HfCoGe2 (space group P4/nmm), W substituting for Hf, 1 in 8 | HSE06 | substitution energy E_sub: 2.6 eV
ZnAs2 (space group P43212), point defect Hg_{Zn}, 1 out of 16 | LDA (remark: doubtful: it includes the strain energy of another functional's geometry) | substitution energy E_sub: 0.7 eV